crystal & case & method & remark & isotropic ²⁹Si hyperfine coupling a [MHz] & axial ²⁹Si hyperfine coupling b (A∥ = a + 2b) [MHz] \\
\hline
4H-silicon carbide & vanadium at the Si position neighboring the C vacancy, 4H polytype, charge -2, spin 1/2, on the hexagonal site of C and the quasi-cubic site of Si, about Cs symmetry, nucleus: Si with 4 C at 1.85 to 1.90 Å, 2.99 Å from the atom with the most spin, mean of 2 alike & PBEsol on HSE06 geometries & the isotropic part lacks core polarization & -27.7 & -0.78 \\
c-silicon & substitutional Ga impurity neighboring an interstitial Cr atom, charge +1, spin 2, about Cs symmetry, nucleus: Si with 3 Si at 2.35 to 2.38 Å, 1 Ga at 2.53 Å and 1 Cr at 2.66 Å, 2.66 Å from the atom with the most spin, mean of 2 alike & DD-PBE0 on HSE06 geometries & the isotropic part lacks core polarization & 6.09 & 2.17 \\